[LAK on r²SCAN geometries] a-In–Ga–Zn–O with cation ratio In:Ga:Zn = 5:1:3, O atom (bonded to 3 In and 1 Zn; 3.02 Å from the defect) at interstitial H (charge -1; as a hydroxyl; nearest metals Zn at 2.4 Å, In at 2.6 Å, In at 2.7 Å, In at 2.7 Å and In at 2.8 Å) (remark: such values missed their lab check; a learned potential made the glass; it may ionize in a larger cell; metals trap two of the electrons, and in HSE06 such forms are almost never as stable as charge +1): ¹⁷O C_Q = 1.51 MHz
[HSE06 on r²SCAN geometries] amorphous gallium-zinc oxide (5:1 Ga:Zn), O atom (bonded to 3 Ga; 3.07 Å from the defect) at an O vacancy holding one H (charge -1; as H on metal; the missing O was bonded to 2 Ga and 2 Zn; nearest metals Ga at 1.4 Å, Ga at 1.7 Å, Ga at 2.1 Å, Ga at 3.0 Å and Ga at 3.6 Å) (remark: such values missed their lab check; a learned potential made the glass; metals trap two of the electrons, and in HSE06 such forms are almost never as stable as charge +1): ¹⁷O C_Q = -6.07 MHz
[r2SCAN meta-GGA] a-In–Ga–Zn–O with cation ratio In:Ga:Zn = 1:2:1, O atom (bonded to 2 In, 1 Ga and 1 Zn; 3.40 Å from the defect) at interstitial H (charge -1; as a hydroxyl; nearest metals Ga at 2.3 Å, In at 2.5 Å, Ga at 2.6 Å, In at 2.8 Å and Ga at 2.9 Å) (remark: such values missed their lab check; a learned potential made the glass; it may ionize in a larger cell; metals trap two of the electrons, and in HSE06 such forms are almost never as stable as charge +1; includes a lasting rearrangement of the glass): ¹⁷O C_Q = 1.72 MHz, ηQ = 0.39
[HSE06 on r²SCAN geometries] amorphous In-Ga-Zn oxide (In:Ga:Zn = 5:1:6), O atom (bonded to 1 In and 3 Zn; 2.57 Å from the defect) at interstitial H (charge -1; as H on metal; nearest metals Zn at 1.9 Å, In at 2.0 Å, In at 2.2 Å, Zn at 3.2 Å and Ga at 3.3 Å) (remark: such values missed their lab check; a learned potential made the glass; usually not the lowest form at this charge): ¹⁷O C_Q = -2.87 MHz
[r²SCAN with semicore states] a-In–Ga–Zn–O with cation ratio In:Ga:Zn = 10:1:1, O atom (bonded to 3 In and 1 Zn at 1.97 to 2.20 Å), defect-free, quenched sample 2 (remark: such values missed their lab check; a learned potential made the glass): ¹⁷O C_Q = 1.41 MHz
[LAK on r²SCAN geometries] a-In–Ga–Zn–O with cation ratio In:Ga:Zn = 4:1:1, O atom (bonded to 4 In; 3.38 Å from the defect) at an O vacancy (charge +2; the missing O was bonded to 3 In and 1 Ga; nearest metals In at 2.2 Å, In at 2.4 Å, Ga at 2.6 Å, In at 2.8 Å and In at 3.8 Å) (remark: such values missed their lab check; a learned potential made the glass): ¹⁷O C_Q = -2.36 MHz
[LAK on r²SCAN geometries] a-In–Ga–Zn–O with cation ratio In:Ga:Zn = 2:1:3, O atom (bonded to 3 In and 1 Zn at 1.94 to 2.38 Å), defect-free, quenched sample 2 (remark: such values missed their lab check; a learned potential made the glass): ¹⁷O C_Q = 4.25 MHz
[LAK on r²SCAN geometries] amorphous gallium-zinc oxide (1:5 Ga:Zn), O atom (bonded to 4 Zn; 2.86 Å from the defect) at an O vacancy holding one H (charge +1; as H on metal; the missing O was bonded to 4 Zn; nearest metals Zn at 1.7 Å, Zn at 2.1 Å, Zn at 2.7 Å, Zn at 2.7 Å and Ga at 3.2 Å) (remark: such values missed their lab check; a learned potential made the glass): ¹⁷O C_Q = -2.35 MHz
[r2SCAN meta-GGA] a-In–Ga–Zn–O with cation ratio In:Ga:Zn = 1:3:2, O atom (bonded to 1 In, 2 Ga and 1 Zn; to 2 In and 1 Ga without the defect; 2.12 Å from the defect) at an O vacancy holding one H (charge -1; as H on metal; the missing O was bonded to 2 Ga and 1 Zn; nearest metals Zn at 1.9 Å, Ga at 2.0 Å, Ga at 2.7 Å, Ga at 3.2 Å and In at 3.4 Å) (remark: such values missed their lab check; a learned potential made the glass; metals trap two of the electrons, and in HSE06 such forms are almost never as stable as charge +1; the sign means little, as η is near 1): ¹⁷O C_Q = -2.72 MHz, ηQ = 0.99
[LAK on r²SCAN geometries] amorphous In-Ga-Zn oxide (In:Ga:Zn = 4:2:3), O atom (bonded to 2 In and 1 Zn; 3.55 Å from the defect) at interstitial H (charge +1; as a hydroxyl; nearest metals Zn at 2.4 Å, Zn at 2.5 Å, Ga at 2.6 Å, In at 2.7 Å and In at 2.8 Å) (remark: such values missed their lab check; a learned potential made the glass): ¹⁷O C_Q = -5.21 MHz
[r2SCAN meta-GGA] a-In–Ga–Zn–O with cation ratio In:Ga:Zn = 1:1:4, O atom (bonded to 1 In, 1 Ga and 2 Zn; 3.66 Å from the defect) at interstitial H (charge -1; as a hydroxyl; nearest metals Zn at 2.4 Å, Zn at 2.5 Å, Ga at 2.5 Å, Ga at 2.8 Å and In at 3.2 Å) (remark: such values missed their lab check; a learned potential made the glass; it may ionize in a larger cell; metals trap two of the electrons, and in HSE06 such forms are almost never as stable as charge +1; includes a lasting rearrangement of the glass; the sign means little, as η is near 1): ¹⁷O C_Q = 2.56 MHz, ηQ = 0.99
[r2SCAN meta-GGA] amorphous indium-zinc oxide (2:1 In:Zn), O atom (bonded to 4 In; 3.82 Å from the defect) at an O vacancy (charge +2; the missing O was bonded to 3 In; nearest metals In at 2.2 Å, In at 2.4 Å, In at 2.6 Å, In at 3.2 Å and Zn at 3.3 Å) (remark: such values missed their lab check; a learned potential made the glass): ¹⁷O C_Q = 1.88 MHz, ηQ = 0.36
[HSE06 on r²SCAN geometries] amorphous In-Ga-Zn oxide (In:Ga:Zn = 1:4:1), O atom (bonded to 3 Ga; 4.00 Å from the defect) at interstitial H (charge +1; as a hydroxyl; nearest metals In at 2.5 Å, In at 2.7 Å, Ga at 3.0 Å, In at 3.2 Å and In at 3.3 Å) (remark: such values missed their lab check; a learned potential made the glass): ¹⁷O C_Q = 5.74 MHz
[r2SCAN meta-GGA] amorphous indium-zinc oxide (1:3 In:Zn), O atom (bonded to 2 In and 2 Zn; 3.61 Å from the defect) at an O vacancy (charge 0; the missing O was bonded to 1 In and 3 Zn; nearest metals Zn at 1.7 Å, In at 1.9 Å, Zn at 2.1 Å, Zn at 2.4 Å and Zn at 3.2 Å) (remark: such values missed their lab check; a learned potential made the glass; it may ionize in a larger cell): ¹⁷O C_Q = -1.59 MHz, ηQ = 0.56
[HSE06 on r²SCAN geometries] amorphous InGaZnO4 (cooled at 270 K/ps), O atom (bonded to 1 In, 1 Ga and 1 Zn; to 2 In, 1 Ga and 1 Zn without the defect; 1.85 Å from the defect) at interstitial H (charge -1; as a hydroxyl; nearest metals Zn at 2.3 Å, In at 2.5 Å, In at 2.6 Å, In at 2.7 Å and In at 2.9 Å) (remark: such values missed their lab check; a learned potential made the glass; metals trap two of the electrons, and in HSE06 such forms are almost never as stable as charge +1): ¹⁷O C_Q = 4.54 MHz
[HSE06 on r²SCAN geometries] amorphous In-Ga-Zn oxide (In:Ga:Zn = 2:1:1), O atom (bonded to 1 In, 1 Ga and 1 Zn; 2.93 Å from the defect) at interstitial H (charge -1; as H on metal; nearest metals Zn at 1.6 Å, Zn at 1.7 Å, In at 2.6 Å, Ga at 2.9 Å and Zn at 3.2 Å) (remark: such values missed their lab check; a learned potential made the glass; usually not the lowest form at this charge; includes a lasting rearrangement of the glass): ¹⁷O C_Q = -2.39 MHz
[HSE06 on r²SCAN geometries] amorphous Ga2O3, O atom (bonded to 3 Ga; 2.48 Å from the defect) at interstitial H (charge -1; as H on metal; nearest metals Ga at 1.6 Å, Ga at 1.7 Å, Ga at 2.5 Å, Ga at 2.6 Å and Ga at 3.2 Å) (remark: such values missed their lab check; a learned potential made the glass; usually not the lowest form at this charge): ¹⁷O C_Q = 5.28 MHz
[r²SCAN with semicore states] a-In–Ga–Zn–O with cation ratio In:Ga:Zn = 1:1:2, O atom (bonded to 1 Ga and 2 Zn at 1.80 to 2.03 Å), defect-free, quenched sample 5 (remark: such values missed their lab check; a learned potential made the glass): ¹⁷O C_Q = 4.66 MHz
[LAK on r²SCAN geometries] a-In–Ga–Zn–O with cation ratio In:Ga:Zn = 3:1:2, O atom (bonded to 2 In, 1 Ga and 1 Zn at 1.85 to 2.37 Å), defect-free, quenched sample 5 (remark: such values missed their lab check; a learned potential made the glass): ¹⁷O C_Q = -3.36 MHz
[r2SCAN meta-GGA] amorphous In-Ga oxide (In:Ga = 1:1), O atom (bonded to 1 In and 2 Ga; 3.12 Å from the defect) at an O vacancy holding one H (charge -1; as H on metal; the missing O was bonded to 3 In and 1 Ga; nearest metals In at 2.0 Å, Ga at 2.1 Å, In at 2.2 Å, In at 2.4 Å and Ga at 3.2 Å) (remark: such values missed their lab check; a learned potential made the glass; it may ionize in a larger cell; metals trap two of the electrons, and in HSE06 such forms are almost never as stable as charge +1): ¹⁷O C_Q = 5.17 MHz, ηQ = 0.29
[HSE06 on r²SCAN geometries] a-In2O3, O atom (bonded to 3 In; to 4 In without the defect; 1.65 Å from the defect) at an O vacancy (charge +2; the missing O was bonded to 4 In; nearest metals In at 1.9 Å, In at 2.3 Å, In at 2.6 Å, In at 2.8 Å and In at 3.0 Å) (remark: such values missed their lab check; a learned potential made the glass): ¹⁷O C_Q = 3.62 MHz
[LAK on r²SCAN geometries] amorphous indium-gallium oxide (3:1 In:Ga), O atom (bonded to 3 In at 2.10 to 2.27 Å), defect-free, quenched sample 1 (remark: such values missed their lab check; a learned potential made the glass): ¹⁷O C_Q = 4.62 MHz
[LAK on r²SCAN geometries] amorphous In-Ga-Zn oxide (In:Ga:Zn = 3:1:1), O atom (bonded to 3 In; 2.64 Å from the defect) at an O vacancy holding two H (charge 0; as two H on metals; the missing O was bonded to 3 In; nearest metals In at 2.0 Å, In at 2.2 Å, In at 2.5 Å, Zn at 2.6 Å and In at 3.6 Å) (remark: such values missed their lab check; a learned potential made the glass): ¹⁷O C_Q = 4.69 MHz
[HSE06 on r²SCAN geometries] a-In–Ga–Zn–O with cation ratio In:Ga:Zn = 2:2:1, O atom (bonded to 1 In and 2 Ga; 3.63 Å from the defect) at interstitial H (charge -1; as H on metal; nearest metals Ga at 1.8 Å, Zn at 1.9 Å, In at 2.0 Å, Ga at 3.3 Å and Zn at 3.7 Å) (remark: such values missed their lab check; a learned potential made the glass; usually not the lowest form at this charge): ¹⁷O C_Q = 3.89 MHz